crystal & symmetry & theory & ΔE$_{f}$ [eV/atom] \\
\hline
WMo2CrN4 & P-3m1 & PET-OMat-S (machine-learned potential) & -0.44 \\